Relaxed structures from a DFT study of Cr on Ge's site in GeO2 (P42/mnm)

They can include metastable forms and reference structures, such as a clean host or a free molecule. Learned potentials proposed many of the starting structures, and made any amorphous part.

A periodic cell (CrGe47O96, charge -1, net moment 3 μB), relaxed in HSE06:
144
Lattice="0 8.8233 8.6103 8.8233 0 -8.6103 0 8.8233 -8.6103" pbc="T T T"
O 7.473 7.474 -14.35
O 5.267 7.97 -12.916
O 7.969 9.678 -12.916
Ge 8.803 4.391 -11.472
O 7.473 7.474 -11.481
Ge 4.41 8.821 -11.481
O 5.764 10.176 -11.482
O 7.471 11.883 -11.482
O 7.981 5.285 -10.033
Ge 6.621 6.618 -10.044
O 5.267 7.97 -10.047
O 3.559 9.679 -10.047
O 7.971 9.676 -10.047
Ge 6.617 11.029 -10.045
O 5.264 12.382 -10.047
O 7.968 14.088 -10.047
O 7.471 3.059 -8.6
O 5.765 5.762 -8.611
O 3.058 7.47 -8.612
O 7.47 7.473 -8.609
Ge 4.412 8.824 -8.613
O 5.764 10.176 -8.62
O 3.061 11.881 -8.609
O 7.471 11.883 -8.62
Ge 4.412 13.235 -8.605
O 5.765 14.585 -8.609
O 7.971 0.853 -7.174
Ge 6.617 2.206 -7.176
O 5.264 3.559 -7.174
O 3.558 5.265 -7.178
O 7.968 5.265 -7.174
Ge 2.206 6.617 -7.171
Ge 6.614 6.617 -7.176
O 0.853 7.97 -7.178
O 5.254 7.95 -7.188
O 3.539 9.665 -7.188
O 7.978 9.669 -7.18
Ge 2.206 11.025 -7.176
Ge 6.617 11.029 -7.168
O 5.257 12.39 -7.18
O 7.981 14.108 -7.188
Ge 6.622 15.441 -7.176
O 5.743 10.155 -5.806
O 7.492 11.903 -5.806
O 5.764 1.352 -5.739
O 3.062 3.062 -5.739
O 7.471 3.059 -5.739
Ge 4.411 4.412 -5.741
O 1.35 5.762 -5.74
O 5.762 5.761 -5.739
O 3.062 7.474 -5.74
O 7.471 7.462 -5.744
Ge 0 8.823 -5.741
Ge 4.432 8.844 -5.749
O 1.349 10.173 -5.739
O 3.05 11.883 -5.744
Ge 4.41 13.236 -5.732
Ge 8.803 13.215 -5.748
O 5.764 14.597 -5.744
O 3.559 0.856 -4.305
Ge 6.617 2.206 -4.305
O 5.266 3.557 -4.305
O 3.559 5.264 -4.305
O 7.968 5.265 -4.305
Ge 2.206 6.618 -4.305
Ge 6.613 6.624 -4.305
O 0.852 7.971 -4.305
O 5.267 7.971 -4.305
O 8.007 9.64 -4.305
O 3.56 9.679 -4.305
Ge 2.213 11.024 -4.305
Cr 6.617 11.029 -4.305
O 0.853 12.379 -4.305
O 5.228 12.418 -4.305
O 3.537 14.109 -4.305
O 7.968 14.087 -4.305
Ge 6.622 15.434 -4.305
O 3.062 3.061 -2.871
Ge 4.411 4.412 -2.869
O 1.35 5.761 -2.871
O 5.762 5.761 -2.871
O 3.062 7.474 -2.871
O 7.471 7.462 -2.866
Ge 0 8.823 -2.869
Ge 4.432 8.844 -2.862
O 1.349 10.173 -2.871
O 3.05 11.883 -2.866
Ge 0.002 13.237 -2.871
Ge 4.41 13.236 -2.878
O 1.35 14.584 -2.865
O 5.764 14.597 -2.866
O 3.062 16.297 -2.865
O 5.743 10.155 -2.804
O 7.492 11.903 -2.804
Ge 2.206 2.21 -1.434
O 0.873 3.57 -1.423
O 3.558 5.265 -1.433
Ge 2.206 6.617 -1.44
Ge 6.613 6.617 -1.434
O 0.853 7.97 -1.433
O 5.254 7.95 -1.423
O 3.539 9.665 -1.423
O 7.978 9.669 -1.431
Ge 2.206 11.025 -1.434
Ge 6.617 11.029 -1.442
O 0.853 12.379 -1.437
O 5.257 12.39 -1.431
O 3.555 14.092 -1.438
Ge 2.206 15.441 -1.434
O 0.857 16.79 -1.438
O 1.35 1.354 -0.001
Ge -0.001 4.411 0.002
O 1.354 5.765 0.002
O 3.058 7.47 0.002
O 7.47 7.473 -0.001
Ge 0 8.823 0.005
Ge 4.412 8.824 0.002
O 1.35 10.177 0.001
O 5.764 10.175 0.01
O 3.061 11.881 -0.001
Ge -0.001 13.234 -0.002
Ge 4.412 13.235 -0.005
O 1.353 14.588 -0.002
O 0.853 3.556 1.437
O 3.555 5.269 1.438
Ge 2.206 6.618 1.434
O 0.857 7.966 1.438
O 5.267 7.97 1.437
O 3.559 9.679 1.437
Ge 2.206 11.033 1.434
O 0.873 12.393 1.423
Ge 0.002 4.413 2.871
O 1.35 5.761 2.866
O 3.062 7.474 2.866
Ge 0.001 8.822 2.878
Ge 4.41 8.822 2.871
O 1.362 10.176 2.866
Ge 2.206 6.617 4.305
O 0.875 7.949 4.305
Ge 2.199 11.034 4.305
O 0.852 12.379 4.305
Ge 0.001 8.822 5.732
O 1.362 10.176 5.744
Ge 0 8.823 8.605

A periodic cell (CrGe47O96, net moment 2 μB), relaxed in HSE06:
144
Lattice="0 8.8233 8.6103 8.8233 0 -8.6103 0 8.8233 -8.6103" pbc="T T T"
O 7.477 7.469 -14.352
Ge 6.619 6.616 -12.915
O 5.268 7.971 -12.918
O 7.969 9.678 -12.915
O 7.472 7.47 -11.481
Ge 4.412 8.824 -11.483
O 5.764 10.176 -11.481
O 7.471 11.883 -11.481
O 7.967 5.264 -10.043
Ge 6.616 6.619 -10.046
O 5.27 7.972 -10.049
O 3.561 9.681 -10.049
O 7.969 9.677 -10.045
Ge 6.618 11.029 -10.045
O 5.266 12.381 -10.045
O 7.966 14.087 -10.049
O 7.471 3.059 -8.609
O 5.758 5.766 -8.609
O 3.065 7.476 -8.63
O 7.47 7.47 -8.61
Ge 4.41 8.821 -8.613
O 1.355 10.17 -8.609
O 5.764 10.175 -8.61
O 7.471 11.883 -8.61
O 7.477 16.292 -8.609
O 7.974 0.85 -7.175
Ge 6.618 2.206 -7.175
O 5.261 3.562 -7.175
O 3.547 5.277 -7.175
O 7.968 5.265 -7.175
Cr 2.206 6.617 -7.175
Ge 6.616 6.62 -7.175
O 0.865 7.958 -7.175
O 5.265 7.97 -7.175
O 3.558 9.676 -7.175
O 7.97 9.677 -7.175
Ge 2.208 11.028 -7.175
Ge 6.617 11.029 -7.175
O 5.265 12.381 -7.175
O 7.97 14.088 -7.175
Ge 6.619 15.438 -7.175
O 5.764 1.353 -5.741
O 3.057 3.065 -5.742
O 7.471 3.059 -5.741
Ge 4.412 4.412 -5.736
O 1.347 5.759 -5.721
O 5.758 5.766 -5.742
O 3.063 7.475 -5.723
O 7.47 7.47 -5.74
Ge 0 8.823 -5.736
Ge 4.41 8.822 -5.738
O 1.354 10.17 -5.742
O 5.764 10.175 -5.74
O 3.059 11.882 -5.74
O 7.471 11.883 -5.74
Ge 4.412 13.235 -5.741
O 5.765 14.588 -5.74
O 3.559 0.856 -4.307
Ge 2.205 2.207 -4.305
Ge 6.618 2.206 -4.305
O 5.266 3.558 -4.305
O 3.559 5.265 -4.303
O 7.967 5.265 -4.307
Ge 2.205 6.617 -4.302
Ge 6.616 6.618 -4.305
O 0.853 7.971 -4.303
O 5.269 7.972 -4.302
O 3.56 9.681 -4.302
O 7.969 9.677 -4.306
Ge 2.207 11.028 -4.305
Ge 6.618 11.029 -4.306
O 0.853 12.379 -4.307
O 5.266 12.381 -4.306
O 3.558 14.088 -4.307
O 7.965 14.086 -4.302
O 3.059 3.061 -2.87
Ge 0 4.411 -2.868
Ge 4.412 4.412 -2.869
O 1.352 5.763 -2.864
O 5.763 5.764 -2.87
O 3.06 7.471 -2.865
O 7.472 7.471 -2.87
Ge 0 8.823 -2.869
Ge 4.412 8.823 -2.868
O 1.353 10.175 -2.87
O 5.764 10.176 -2.869
O 3.059 11.884 -2.87
O 7.471 11.882 -2.869
Ge 0 13.235 -2.872
Ge 4.412 13.235 -2.872
O 1.352 14.587 -2.876
O 5.763 14.588 -2.87
O 3.06 16.295 -2.876
Ge 2.207 2.205 -1.436
O 0.853 3.556 -1.433
O 3.558 5.265 -1.433
Ge 2.206 6.617 -1.433
Ge 6.619 6.617 -1.435
O 0.853 7.97 -1.433
O 5.268 7.97 -1.433
O 3.559 9.679 -1.433
O 7.969 9.677 -1.435
Ge 2.205 11.03 -1.435
Ge 6.617 11.029 -1.435
O 0.852 12.378 -1.438
O 5.266 12.381 -1.435
O 3.559 14.088 -1.437
Ge 2.206 15.441 -1.439
O 0.853 16.794 -1.437
O 3.059 3.059 0
Ge 0 4.411 0.001
Ge 4.412 4.411 0
O 1.352 5.764 0.001
O 5.765 5.765 0
O 3.06 7.471 0.001
Ge 0 8.823 0
Ge 4.412 8.824 0.001
O 1.353 10.176 0
O 5.764 10.176 0.001
O 3.057 11.888 0.002
Ge 0.002 13.237 -0.002
Ge 4.412 13.235 -0.004
O 1.348 14.583 -0.017
O 0.853 3.556 1.435
O 3.558 5.265 1.435
Ge 2.206 6.617 1.435
O 0.854 7.97 1.435
O 5.267 7.97 1.435
O 3.558 9.679 1.435
Ge 2.204 11.031 1.435
O 0.853 12.382 1.435
Ge 0 4.411 2.869
O 1.352 5.764 2.869
O 3.06 7.471 2.869
Ge 0 8.823 2.87
Ge 4.412 8.824 2.869
O 1.353 10.176 2.87
Ge 0.002 13.237 2.873
Ge 2.206 6.617 4.303
O 0.853 7.97 4.303
O 0.851 12.377 4.309
Ge 0 8.823 5.739
O 1.353 10.174 5.74
Ge 0 8.823 8.607

A periodic cell (CrGe47O96, charge +1, net moment 1 μB), relaxed in HSE06:
144
Lattice="0 8.8233 8.6103 8.8233 0 -8.6103 0 8.8233 -8.6103" pbc="T T T"
O 7.485 7.468 -14.355
Ge 8.817 8.83 -14.34
O 7.98 5.271 -12.922
Ge 6.617 6.62 -12.916
O 5.269 7.972 -12.917
O 7.972 9.674 -12.911
O 7.472 7.471 -11.48
Ge 4.412 8.824 -11.482
O 5.763 10.175 -11.481
O 7.472 11.883 -11.481
Ge 6.618 11.029 -10.052
O 7.966 5.263 -10.044
Ge 6.618 6.615 -10.045
O 5.255 7.964 -10.039
O 3.552 9.667 -10.039
O 7.969 9.678 -10.044
O 5.266 12.38 -10.044
O 7.98 14.095 -10.039
O 7.469 3.057 -8.608
O 5.75 5.766 -8.606
O 3.046 7.458 -8.582
O 7.467 7.47 -8.611
Ge 4.436 8.847 -8.608
O 1.355 10.162 -8.606
O 5.768 10.179 -8.612
O 3.058 11.878 -8.611
O 7.467 11.879 -8.612
Ge 4.412 13.234 -8.609
Ge 8.8 13.211 -8.608
O 5.768 14.588 -8.611
O 7.485 16.292 -8.606
O 7.982 0.841 -7.175
Ge 6.618 2.206 -7.175
O 5.253 3.571 -7.175
O 3.529 5.294 -7.175
O 7.966 5.262 -7.175
Cr 2.205 6.618 -7.175
Ge 6.622 6.615 -7.175
O 0.883 7.94 -7.175
O 5.263 7.971 -7.175
O 3.56 9.675 -7.175
O 7.967 9.679 -7.175
Ge 2.204 11.033 -7.175
Ge 6.618 11.029 -7.175
O 5.268 12.379 -7.175
O 7.972 14.087 -7.175
Ge 6.614 15.443 -7.175
O 1.365 5.777 -5.769
O 3.046 7.458 -5.769
O 5.766 1.354 -5.742
O 3.057 3.073 -5.745
O 7.469 3.057 -5.742
Ge 4.418 4.405 -5.73
O 5.75 5.766 -5.745
O 7.467 7.47 -5.74
Ge 4.436 8.847 -5.743
O 1.355 10.162 -5.745
O 5.768 10.179 -5.739
O 3.058 11.878 -5.74
O 7.467 11.879 -5.739
Ge 4.412 13.234 -5.742
Ge 8.799 13.211 -5.743
O 5.768 14.588 -5.74
O 3.56 0.857 -4.306
Ge 2.208 2.206 -4.305
Ge 6.618 2.206 -4.306
O 0.86 3.568 -4.311
O 5.263 3.56 -4.3
O 3.55 5.274 -4.312
O 7.966 5.263 -4.306
Ge 2.206 6.617 -4.282
Ge 6.618 6.615 -4.305
O 0.862 7.961 -4.312
O 5.255 7.963 -4.311
O 3.552 9.667 -4.311
O 7.969 9.678 -4.307
Ge 2.204 11.029 -4.305
Ge 6.618 11.029 -4.298
O 0.852 12.378 -4.306
O 5.266 12.38 -4.307
O 3.558 14.089 -4.307
O 3.059 3.06 -2.87
Ge 0 4.411 -2.869
Ge 4.411 4.413 -2.863
O 1.352 5.763 -2.865
O 5.763 5.764 -2.87
O 3.06 7.472 -2.865
O 7.472 7.471 -2.87
Ge 0.001 8.822 -2.863
Ge 4.412 8.824 -2.869
O 1.353 10.174 -2.87
O 5.763 10.175 -2.87
O 3.059 11.884 -2.87
O 7.472 11.883 -2.87
Ge 0 13.234 -2.871
Ge 4.411 13.236 -2.877
O 1.352 14.586 -2.875
O 5.763 14.587 -2.87
O 3.06 16.295 -2.875
Ge 2.206 15.441 -1.458
Ge 2.204 2.206 -1.435
O 0.852 3.555 -1.434
O 3.558 5.266 -1.433
Ge 2.206 6.617 -1.426
Ge 6.617 6.619 -1.435
O 0.854 7.969 -1.433
O 5.269 7.972 -1.434
O 3.56 9.68 -1.434
O 7.972 9.674 -1.44
Ge 2.208 11.029 -1.435
Ge 6.618 11.029 -1.435
O 0.86 12.391 -1.429
O 5.263 12.384 -1.44
O 3.55 14.097 -1.428
O 0.862 16.784 -1.428
Ge 0 4.412 0.001
O 1.352 5.763 0.002
O 3.06 7.472 0.002
Ge 0 8.824 0.001
Ge 4.411 8.823 0.001
Ge 8.817 8.83 -0.011
O 1.354 10.18 0
O 5.766 10.178 0.002
O 3.057 11.896 0.004
Ge 4.418 13.228 -0.011
O 1.366 14.6 0.028
O 0.851 3.554 1.435
O 3.56 5.263 1.435
Ge 2.206 6.617 1.435
O 0.852 7.971 1.435
O 5.269 7.972 1.435
O 3.561 9.681 1.435
Ge 2.208 11.025 1.435
O 0.852 12.383 1.435
Ge 0 4.412 2.87
O 1.352 5.763 2.868
O 3.06 7.472 2.868
Ge 0 8.824 2.869
Ge 4.411 8.823 2.87
O 1.354 10.18 2.87
Ge 2.206 6.617 4.296
O 0.854 7.969 4.303
Ge 0.001 8.822 5.733
O 1.353 10.174 5.74

A periodic cell (CrGe47O96, charge +1, net moment 1 μB), relaxed in HSE06:
144
Lattice="0 8.8233 8.6103 8.8233 0 -8.6103 0 8.8233 -8.6103" pbc="T T T"
O 7.485 7.469 -14.356
Ge 8.817 8.83 -14.341
O 7.98 5.272 -12.923
Ge 6.617 6.62 -12.917
O 5.269 7.972 -12.918
O 7.972 9.675 -12.912
O 7.472 7.471 -11.481
Ge 4.412 8.824 -11.483
O 5.763 10.175 -11.482
O 7.472 11.884 -11.482
Ge 6.618 11.029 -10.053
O 7.966 5.264 -10.045
Ge 6.618 6.616 -10.046
O 5.255 7.964 -10.04
O 3.552 9.667 -10.04
O 7.969 9.678 -10.044
O 5.266 12.381 -10.045
O 7.98 14.095 -10.04
O 7.469 3.058 -8.609
O 5.75 5.767 -8.607
O 3.046 7.458 -8.583
O 7.467 7.47 -8.612
Ge 4.436 8.847 -8.609
O 1.355 10.162 -8.607
O 5.768 10.18 -8.613
O 7.467 11.879 -8.613
Ge 8.8 13.211 -8.609
O 7.485 16.292 -8.607
O 7.982 0.841 -7.176
Ge 6.617 2.206 -7.176
O 5.253 3.571 -7.176
O 3.529 5.295 -7.176
O 7.966 5.263 -7.176
Cr 2.206 6.618 -7.176
Ge 6.622 6.615 -7.176
O 0.883 7.941 -7.176
O 5.263 7.971 -7.176
O 3.559 9.675 -7.176
O 7.967 9.68 -7.176
Ge 2.204 11.033 -7.176
Ge 6.618 11.029 -7.176
O 5.268 12.379 -7.176
O 7.972 14.087 -7.176
Ge 6.614 15.443 -7.176
O 1.366 5.778 -5.77
O 3.046 7.458 -5.77
O 5.766 1.355 -5.743
O 3.057 3.073 -5.746
O 7.469 3.058 -5.743
Ge 4.418 4.405 -5.73
O 5.75 5.767 -5.746
O 7.467 7.47 -5.741
Ge 4.436 8.847 -5.744
O 1.355 10.162 -5.746
O 5.768 10.18 -5.74
O 3.058 11.879 -5.741
O 7.467 11.879 -5.74
Ge 4.412 13.235 -5.743
Ge 8.8 13.211 -5.744
O 5.768 14.589 -5.741
O 3.56 0.857 -4.307
Ge 2.208 2.206 -4.306
Ge 6.618 2.206 -4.307
O 0.86 3.569 -4.312
O 5.263 3.561 -4.301
O 3.55 5.274 -4.313
O 7.966 5.264 -4.307
Ge 2.206 6.618 -4.283
Ge 6.618 6.616 -4.306
O 0.862 7.962 -4.313
O 5.255 7.964 -4.312
O 3.552 9.667 -4.312
O 7.969 9.678 -4.308
Ge 2.204 11.029 -4.306
Ge 6.618 11.029 -4.299
O 0.852 12.378 -4.307
O 5.266 12.38 -4.308
O 3.558 14.089 -4.308
O 3.059 3.061 -2.871
Ge 0 4.411 -2.87
Ge 4.411 4.413 -2.864
O 1.352 5.763 -2.866
O 5.763 5.764 -2.871
O 3.06 7.472 -2.866
O 7.472 7.471 -2.871
Ge 0.001 8.823 -2.864
Ge 4.412 8.824 -2.87
O 1.353 10.175 -2.871
O 5.763 10.175 -2.871
O 3.059 11.884 -2.871
O 7.472 11.884 -2.871
Ge 0 13.235 -2.872
Ge 4.411 13.236 -2.878
O 1.352 14.587 -2.876
O 5.763 14.588 -2.871
O 3.06 16.295 -2.876
Ge 2.206 15.441 -1.459
Ge 2.204 2.206 -1.436
O 0.852 3.555 -1.435
O 3.558 5.266 -1.434
Ge 2.206 6.618 -1.427
Ge 6.617 6.62 -1.436
O 0.854 7.97 -1.434
O 5.269 7.972 -1.435
O 3.56 9.681 -1.435
O 7.972 9.675 -1.441
Ge 2.208 11.029 -1.436
Ge 6.618 11.029 -1.436
O 0.86 12.392 -1.43
O 5.263 12.384 -1.441
O 3.55 14.097 -1.429
O 0.862 16.785 -1.429
O 3.058 3.055 -0.001
Ge 0 4.412 0
Ge 4.412 4.412 0
O 1.352 5.763 0.001
O 5.768 5.765 -0.001
O 3.06 7.472 0.001
Ge 0 8.824 0.001
Ge 4.411 8.823 0
Ge 8.817 8.83 -0.012
O 1.354 10.18 -0.001
O 5.766 10.178 0.001
O 3.057 11.897 0.003
Ge 4.418 13.229 -0.012
O 1.366 14.601 0.027
O 0.851 3.554 1.434
O 3.56 5.264 1.434
Ge 2.206 6.618 1.434
O 0.852 7.972 1.434
O 5.269 7.973 1.434
O 3.561 9.681 1.434
Ge 2.208 11.025 1.434
O 0.852 12.384 1.434
Ge 0 4.412 2.869
O 1.352 5.763 2.867
O 3.06 7.472 2.867
Ge 0 8.824 2.868
Ge 4.411 8.823 2.869
O 1.354 10.18 2.869
Ge 2.206 6.618 4.295
O 0.854 7.97 4.302
Ge 0.001 8.823 5.732
O 1.353 10.175 5.739

A periodic cell (CrGe47O96, net moment 2 μB), relaxed in HSE06:
144
Lattice="0 8.8233 8.6103 8.8233 0 -8.6103 0 8.8233 -8.6103" pbc="T T T"
O 7.471 7.47 -14.351
O 7.97 5.264 -12.916
Ge 6.62 6.616 -12.916
O 7.97 9.676 -12.916
Ge 8.822 4.409 -11.479
O 7.471 7.47 -11.481
Ge 4.412 8.823 -11.482
O 5.764 10.175 -11.483
O 7.472 11.883 -11.483
O 7.972 5.269 -10.043
Ge 6.619 6.616 -10.046
O 5.265 7.967 -10.048
O 3.556 9.676 -10.048
O 7.97 9.676 -10.048
Ge 6.618 11.029 -10.048
O 5.265 12.381 -10.048
O 7.971 14.091 -10.048
O 7.472 3.059 -8.605
Ge 4.412 4.411 -8.61
O 5.765 5.762 -8.611
O 3.059 7.47 -8.612
O 7.471 7.472 -8.611
Ge 4.412 8.823 -8.613
O 5.764 10.175 -8.617
O 7.472 11.883 -8.617
O 7.97 0.853 -7.174
Ge 6.618 2.205 -7.174
O 5.265 3.558 -7.174
O 3.558 5.265 -7.176
O 7.971 5.267 -7.174
Ge 2.206 6.617 -7.176
Ge 6.617 6.618 -7.177
O 0.854 7.969 -7.176
O 5.263 7.965 -7.179
O 3.554 9.674 -7.179
O 7.971 9.676 -7.178
Ge 2.207 11.028 -7.177
Ge 6.618 11.029 -7.18
O 5.265 12.382 -7.178
O 7.972 14.092 -7.179
Ge 6.619 15.439 -7.177
O 5.759 10.17 -5.759
O 7.476 11.887 -5.76
O 5.764 1.351 -5.74
O 3.059 3.058 -5.741
O 7.472 3.059 -5.74
Ge 4.412 4.411 -5.741
O 1.352 5.763 -5.741
O 5.765 5.764 -5.741
O 3.06 7.471 -5.741
O 7.469 7.476 -5.739
Ge 0 8.823 -5.741
Ge 4.414 8.825 -5.743
O 1.353 10.176 -5.741
O 3.065 11.88 -5.739
Ge 4.412 13.234 -5.745
Ge 8.822 13.233 -5.743
O 5.766 14.581 -5.739
Ge 2.205 2.208 -4.306
Ge 6.618 2.205 -4.306
O 0.853 3.558 -4.306
O 5.265 3.558 -4.306
O 3.558 5.265 -4.306
O 7.97 5.267 -4.306
Ge 2.206 6.617 -4.306
Ge 6.615 6.618 -4.306
O 0.854 7.969 -4.306
O 5.265 7.97 -4.306
O 3.559 9.676 -4.306
O 7.958 9.688 -4.306
Ge 2.207 11.026 -4.306
Cr 6.618 11.029 -4.306
O 0.856 12.381 -4.306
O 5.277 12.369 -4.306
O 3.562 14.084 -4.306
O 5.265 16.79 -4.306
O 3.059 3.058 -2.871
Ge 4.412 4.411 -2.871
O 1.352 5.763 -2.871
O 5.765 5.764 -2.871
O 3.06 7.471 -2.871
O 7.469 7.476 -2.873
Ge 0 8.823 -2.871
Ge 4.414 8.825 -2.869
O 1.353 10.176 -2.871
O 5.759 10.17 -2.852
O 3.065 11.88 -2.873
O 7.476 11.887 -2.852
Ge 0 13.235 -2.872
Ge 4.412 13.235 -2.867
O 1.353 14.587 -2.872
O 5.766 14.581 -2.873
O 3.059 16.293 -2.872
Ge 2.205 2.206 -1.435
O 0.858 3.56 -1.432
O 3.558 5.265 -1.436
Ge 2.206 6.617 -1.436
Ge 6.617 6.618 -1.435
O 0.854 7.969 -1.436
O 5.263 7.965 -1.432
O 3.554 9.674 -1.432
O 7.971 9.676 -1.434
Ge 2.207 11.028 -1.435
Ge 6.618 11.029 -1.432
O 0.856 12.382 -1.438
O 5.265 12.382 -1.434
O 3.558 14.089 -1.436
Ge 2.206 15.44 -1.436
O 0.854 16.792 -1.436
Ge 0 -0.001 0.001
O 1.351 1.352 -0.001
O 3.061 3.058 -0.001
Ge 0 4.411 0.001
Ge 4.412 4.411 -0.002
O 1.353 5.764 0
O 5.765 5.762 -0.001
O 3.059 7.47 0
O 7.471 7.472 -0.001
Ge 0 8.823 -0.002
Ge 4.412 8.823 0.001
O 1.351 10.176 -0.001
O 5.764 10.175 0.005
O 3.061 11.882 -0.001
Ge 0 13.235 -0.003
O 1.353 14.587 -0.002
O 0.856 3.558 1.436
O 3.558 5.265 1.434
Ge 2.206 6.617 1.434
O 0.854 7.969 1.434
O 5.265 7.967 1.436
O 3.556 9.676 1.436
Ge 2.205 11.03 1.434
O 0.858 12.383 1.431
Ge 0 4.411 2.87
O 1.353 5.764 2.87
O 3.059 7.47 2.87
Ge 0 8.823 2.865
Ge 4.412 8.823 2.87
O 1.347 10.177 2.871
Ge 2.206 6.617 4.304
O 0.85 7.973 4.304
O 3.556 9.676 4.304
Ge 0 8.823 5.743
O 1.347 10.177 5.738
